{"compound": "Al12Ba8NaO24Sb", "space_group": "Pm-3m, cubic", "method": "r²SCAN", "bulk modulus B_0 [GPa]": 93}